Calculated properties

At the SCAN+rVV10 level, InNaSeTe in I2$_1$2$_1$2$_1$ shows a computed minimum direct energy gap of 1.750 eV.
According to LAK, GaSb$_2$BP$_4$ in Pm has a computed minimum direct energy gap of 1.330 eV.
According to HISS, Mg$_6$S$_5$Te in Cm has a computed minimum direct energy gap of 3.067 eV.
According to rev-vdW-DF2, Pb$_8$S$_3$SeTe$_4$ in R-3m has a computed minimum direct energy gap of 0.526 eV.
According to LDA, scandium oxyorthosilicate (Sc$_2$SiO$_5$) in I4$_1$/amd has a computed minimum direct energy gap of 2.615 eV.
At the HSE06 level, LiKSe in P4/nmm shows a computed minimum direct energy gap of 3.699 eV.
At the PBEsol level, tungsten(VI) oxide (WO$_3$) in Im-3 shows a computed minimum direct energy gap of 0.623 eV. In experiments on WO3 (P21/c), the smallest direct gap is 3.5 eV (direct optical gap, photoelectrochemical).
At the LDA level, Al$_5$P$_2$AsSb$_2$ in R3m shows a computed minimum direct energy gap of 0.450 eV.